DFT results

compound  case  theory  remark  result
Si–Ge bond cleavage in SiH<sub>2</sub>(GeH<sub>3</sub>)-GeH<sub>3</sub> (a cluster model of SiGe) by OH⁻ in aqueous solution  1 extra explicit H2O, 1 M etchant, associative mechanism  r²SCAN-D4/SMD//B3LYP-D4  this method missed its lab check; the change with temperature is unreliable; with so few waters the barrier may be far off; ωB97M-V's barriers for Ge and SiGe are far above those from measured etch rates  per-bond log10 TST rate (rate in s⁻¹) for 1 M etchant at T = 80 °C 6.1
the aqueous cleavage of the Si-Si bond of SiH2(OH)-SiH3 (a cluster model of silicon) by water (helped by NH3)  3 further explicit waters, etchant at 1 mol/L, associative path  r²SCAN-D4/SMD//B3LYP-D4  this method missed its lab check; the change with temperature is unreliable  per-bond log10 TST rate (rate in s⁻¹) for 1 M etchant at T = 80 °C 3.9
H<sub>3</sub>PO<sub>4</sub>-assisted hydrolysis of the Si–N bond in the silicon nitride cluster model Si(OH)<sub>3</sub>-NH<sub>2</sub> in aqueous solution  plus 3 explicit H2O, etchant conc. 1 M, proceeding associatively  LC-ωPBE-D3(BJ)/SMD//B3LYP-D4  this method missed its lab check; the change with temperature is unreliable; another of the molecules may react from a side branch more easily; ωB97M-V's Si-N barriers are far below those from measured etch rates  per-bond log10 TST rate (rate in s⁻¹) for 1 M etchant at T = 80 °C 7.8; per-bond log10 TST rate (rate in s⁻¹) for 1 M etchant at T = 160 °C 6.9
NH<sub>3</sub>-aided aqueous reaction of water with the SiGe model cluster SiH(OH)<sub>2</sub>-GeH<sub>3</sub> that breaks the Si–Ge bond  plus 3 explicit H2O, etchant conc. 1 M, proceeding associatively  PBE0-D3(BJ)/SMD//B3LYP-D4  this method missed its lab check; the change with temperature is unreliable; ωB97M-V's barriers for Ge and SiGe are far above those from measured etch rates  per-bond log10 TST rate (rate in s⁻¹) for 1 M etchant at T = 80 °C 3.9